Simulation summary

CH3CO/Mo(111) by rev-vdW-DF2 => q_Bader(ads) -0.93 e, change in work function due to adsorption of one adsorbate per 1.2 nm² -0.16 eV, highest unscaled harmonic adsorbate frequency ω_max 2985 cm-1